DFT results

With AM05, we obtain for Sn3GeSi4C8 [R3m] (remark: doubtful: it includes the strain energy of another functional's geometry) an energy of mixing from SnSiC2 and GeSiC2 in the R3m structure of 14.99 meV/atom.